First-principles data

r²SCAN+rVV10 gives BiIrMg (#216) a theoretical band gap of 0.00 eV.